Simulation summary

Crystal, Space group, Theory, Result
TcBr3, "P63/mcm, no. 193", r²SCAN+rVV10, minimum Tc–Br interatomic distance 2.54 Å
Mg3MnSe4, "P2/c, no. 13", r²SCAN shifted to the HSE06 gap, calculated absorption onset energy minus bandgap 0.70 eV; direct absorption onset at α = 10 μm⁻¹ 3.71 eV; direct optical absorption coefficient α at λ = 589 nm 0.00 per μm; ideal PCE at 0.5 μm absorber thickness (direct transitions only) 3.1 %
Ag2Al2TeS3, "C2, no. 5", r²SCAN shifted to the HSE06 gap, n_∞ 2.40; high-frequency dielectric constant 5.75; refractive index at a wavelength of 589 nm 2.54; birefringence in the long-wavelength limit 0.082; birefringence at 589 nm 0.092; direct absorption onset at α = 1 μm⁻¹ 2.79 eV
LaRhSn2, Cmcm, r²SCAN, ⟨V_Bader⟩(La) 23.3 Å^3; ⟨V_Bader⟩(Rh) 22.1 Å^3; ⟨V_Bader⟩(Sn) 24.9 Å^3